DFT results

When Sc5Pd4Zn in P4/mmm is calculated with PBEsol, the lowest zone-centre optic mode frequency (negative when imaginary) is 53.37 cm^-1.
When Hf<sub>2</sub>ZrCoCu<sub>2</sub>Al<sub>3</sub> in Amm2 is calculated with PBEsol, the lowest zone-centre optic mode frequency (negative when imaginary) is 108.1 cm^-1.